Simulation summary

tetragonal Ba₂YCu₃O₆ (space group P4/mmm) was studied in r2SCAN, where its one-dimensional r.m.s. amplitude of vibration of barium atoms at 0 K equals 0.037 angstrom, its one-dimensional r.m.s. amplitude of vibration of yttrium atoms at 0 K equals 0.036 angstrom, its one-dimensional r.m.s. amplitude of vibration of copper atoms at 0 K equals 0.043 angstrom and its one-dimensional r.m.s. amplitude of vibration of oxygen atoms at 0 K equals 0.061 angstrom.

Rb₂Se₂ (space group P6̄2m) was studied in r2SCAN+rVV10, where its one-dimensional r.m.s. amplitude of vibration of rubidium atoms at 0 K equals 0.056 angstrom and its one-dimensional r.m.s. amplitude of vibration of selenium atoms at 0 K equals 0.055 angstrom.

Within r2SCAN, Sr₂SnO₂Se₂ (space group C2/m) is found to have a one-dimensional r.m.s. amplitude of vibration of strontium atoms at 0 K of 0.042 angstrom, a one-dimensional r.m.s. amplitude of vibration of tin atoms at 0 K of 0.037 angstrom, a one-dimensional r.m.s. amplitude of vibration of oxygen atoms at 0 K of 0.058 angstrom and a one-dimensional r.m.s. amplitude of vibration of selenium atoms at 0 K of 0.045 angstrom.

EuPSe3 (space group P21/c) was studied in r2SCAN+rVV10, where its one-dimensional r.m.s. amplitude of vibration of europium atoms at 0 K equals 0.041 angstrom, its one-dimensional r.m.s. amplitude of vibration of phosphorus atoms at 0 K equals 0.047 angstrom and its one-dimensional r.m.s. amplitude of vibration of selenium atoms at 0 K equals 0.046 angstrom.

Within r2SCAN, La3Ni2B2N3 (space group I4/mmm) is found to have a one-dimensional r.m.s. amplitude of vibration of lanthanum atoms at 0 K of 0.033 angstrom, a one-dimensional r.m.s. amplitude of vibration of nickel atoms at 0 K of 0.041 angstrom, a one-dimensional r.m.s. amplitude of vibration of boron atoms at 0 K of 0.059 angstrom and a one-dimensional r.m.s. amplitude of vibration of nitrogen atoms at 0 K of 0.061 angstrom.

BaSr₃O₄ (space group Cmmm) was studied in r2SCAN, where its one-dimensional r.m.s. amplitude of vibration of barium atoms at 0 K equals 0.036 angstrom, its one-dimensional r.m.s. amplitude of vibration of strontium atoms at 0 K equals 0.040 angstrom and its one-dimensional r.m.s. amplitude of vibration of oxygen atoms at 0 K equals 0.065 angstrom.

Within r2SCAN+U, AlVO₃ (space group P2₁/m) is found to have a one-dimensional r.m.s. amplitude of vibration of aluminum atoms at 0 K of 0.043 angstrom, a one-dimensional r.m.s. amplitude of vibration of vanadium atoms at 0 K of 0.037 angstrom and a one-dimensional r.m.s. amplitude of vibration of oxygen atoms at 0 K of 0.051 angstrom.

Within r2SCAN, Zr(AsO₄)F (space group C2/m) is found to have a one-dimensional r.m.s. amplitude of vibration of zirconium atoms at 0 K of 0.033 angstrom, a one-dimensional r.m.s. amplitude of vibration of arsenic atoms at 0 K of 0.033 angstrom, a one-dimensional r.m.s. amplitude of vibration of oxygen atoms at 0 K of 0.060 angstrom and a one-dimensional r.m.s. amplitude of vibration of fluorine atoms at 0 K of 0.063 angstrom.

Within r2SCAN, Rb₂O₂H₂SeCl₄ (space group Cmc2₁) is found to have a one-dimensional r.m.s. amplitude of vibration of rubidium atoms at 0 K of 0.060 angstrom, a one-dimensional r.m.s. amplitude of vibration of oxygen atoms at 0 K of 0.084 angstrom, a one-dimensional r.m.s. amplitude of vibration of hydrogen atoms at 0 K of 0.194 angstrom, a one-dimensional r.m.s. amplitude of vibration of selenium atoms at 0 K of 0.047 angstrom and a one-dimensional r.m.s. amplitude of vibration of chlorine atoms at 0 K of 0.069 angstrom.

RbAgSe₄ (space group P2₁2₁2₁) was studied in r2SCAN+rVV10, where its one-dimensional r.m.s. amplitude of vibration of rubidium atoms at 0 K equals 0.058 angstrom, its one-dimensional r.m.s. amplitude of vibration of silver atoms at 0 K equals 0.052 angstrom and its one-dimensional r.m.s. amplitude of vibration of selenium atoms at 0 K equals 0.050 angstrom.

Within r2SCAN+rVV10, Ba₂Zn₂P₃ (space group C2/m) is found to have a one-dimensional r.m.s. amplitude of vibration of barium atoms at 0 K of 0.039 angstrom, a one-dimensional r.m.s. amplitude of vibration of zinc atoms at 0 K of 0.049 angstrom and a one-dimensional r.m.s. amplitude of vibration of phosphorus atoms at 0 K of 0.052 angstrom.

ScSe₂ (space group C2/m) was studied in r2SCAN, where its one-dimensional r.m.s. amplitude of vibration of scandium atoms at 0 K equals 0.049 angstrom and its one-dimensional r.m.s. amplitude of vibration of selenium atoms at 0 K equals 0.044 angstrom.